DFT results

crystal & case & method & remark & nuclear quadrupole coupling constant C_Q of ⁷¹Ga [MHz] \\
\hline
InGaZnO4 (amorphous, low density, 5.53 g/cm³) & Ga atom (bonded to 5 O at 1.82 to 2.13 Å), defect-free, quenched sample 6 & r²SCAN with semicore states & such values missed their lab check; a learned potential made the glass; the sign means little, as η is near 1 & -23.1 \\